Simulation summary

formula & symmetry & method & formation energy from the elements [eV per atom] \\
\hline
AlSnF$_5$ & Immm & SevenNet-l3i5 (machine-learned potential) & -3.00 \\